Calculated properties

harmonic transition-state theory on rev-vdW-DF2 predicts that AlFI2* → AlI2* + F* on the Al-terminated Al3Ti(110) surface (remark: this method missed its lab check on barriers) has a log10 of the forward rate constant in s⁻¹ (200 °C) of 7.5, a log10 of the forward rate constant in s⁻¹ (300 °C) of 8.5, a log10 of the forward rate constant in s⁻¹ (400 °C) of 9.2, a log10 of the backward rate constant in s⁻¹ (300 °C, per site at unit coverages) of 11.2 and a log10 of the reaction probability per collision from the gas (300 °C) of 0.0.
rev-vdW-DF2 gives the reaction Al(acac)Cl2* → Al(acac)Cl* + Cl* on Al/Co-terminated CoAl(110) (acac: acetylacetonate) (remark: this method puts whole depositions too far uphill; the program warned about an electronic state) a reaction energy (each species adsorbed separately) of -0.17 eV.
rev-vdW-DF2 gives a parallel bilayer of InSe in AbbA AbbA stacking (-2% equibiaxial strain, bottom-up stacking notation, uppercase anions) (remark: not checked against measurements; sensitive to the choice of valence shells) an energy relative to AbbA BccB stacking of 80.46 meV per unit cell and an interlayer spacing between the facing atomic planes of 3.766 Å.
scalar-relativistic Hartree-Fock predicts that a single gas-phase pair of neutral C and Co atoms (lowest-energy state found, separate α and β spatial orbitals) (remark: unlike r2SCAN's) has a net number of unpaired spins (0.25 Å apart) of 3, a net number of unpaired spins (0.3 Å apart) of 3, a net number of unpaired spins (1.2 Å apart) of 3 and a net number of unpaired spins (1.3 Å apart) of 3.
r2SCAN meta-GGA gives an O atom (of a hydroxyl; neighbours Ga at 1.88 Å (which has 4 O), Zn at 2.27 Å (5 O); H at 0.983 Å; 0.98 Å from the defect) at interstitial H (charge -1; as a hydroxyl; nearest metals Zn at 2.2 Å, Ga at 2.4 Å, Ga at 2.6 Å, In at 2.7 Å and Ga at 3.1 Å) in am-InGaZnO4 (remark: not checked against measurements; a learned potential made the glass; the structure isn't a minimum in HSE06; metals trap two of the electrons, and in HSE06 such forms are almost never as stable as charge +1; includes a lasting rearrangement of the glass; without the cell's charged background, about 0.2 eV higher per unit of positive charge; with the core hole its sign may differ) an initial-state O 1s binding-energy shift (relative to its element's mean in the defect-free film) of 0.73 eV and an initial-state O 1s binding-energy shift (relative to the same atom without the defect) of 0.88 eV.
ωB97M(2)//PBE0-D3(BJ) gives the gas-phase reaction IrH(CO)4 → IrH(CO)3 + CO (remark: not checked against measurements) a reaction enthalpy at 298 K of 108.7 kJ/mol.
rev-vdW-DF2 predicts that the reaction cyclo[C(C(CH2)(CH3))CHCHC(CH3)(O)CHCH]* + O* → cyclo[C(C(CH)(CH3))CHCHC(CH3)(O)CHCH]* + OH* on Ru(10-11) (remark: not checked against measurements) has a reaction energy (each species adsorbed separately) of 0.48 eV.
r²SCAN on HSE06 geometries gives the O self-interstitial complexed with the O self-interstitial in baddeleyite (zirconium(IV) oxide) (charge +1, spin 1/2, about C1 symmetry, nucleus: Zr with 8 O at 2.05 to 2.83 Å, 2.83 Å from the atom with the most spin) a quadrupole coupling eQVzz/h of ⁹¹Zr of -35.0 MHz and a net spin on the atom (in its Voronoi cell) of -0.001 electrons.